Crystal & Space group & Functional & Remark & Highest zone-center phonon frequency [cm⁻¹] \\
\hline
monoclinic La4PdCuO8 & #12 & MACE-MPA-0 (machine-learned potential) & without LO-TO splitting & 759 \\